Calculated properties

## clean Si(100)-p(2×2) buckled-dimer surface after addition of 10.2 Cl atoms per nm², recoil ejection of Cl from the surface, T = 0 K, cell area A = 1.18 nm², outward recoil ⊥ surface, outermost Cl bound to 1 surface Si
r²SCAN molecular dynamics results
remark: not checked against measurements
est. post-escape outward K.E. of Cl3Si (recoil energy 3.683 eV): 0.02 eV
est. post-escape outward K.E. of Cl3Si (recoil energy 3.814 eV): 0.13 eV
est. post-escape outward K.E. of Cl3Si (recoil energy 4.089 eV): 0.30 eV
est. post-escape outward K.E. of Cl3Si (recoil energy 4.466 eV): 0.45 eV
est. post-escape outward K.E. of Cl3Si (recoil energy 5.893 eV): 0.77 eV
est. post-escape outward K.E. of Cl3Si (recoil energy 6.354 eV): 0.86 eV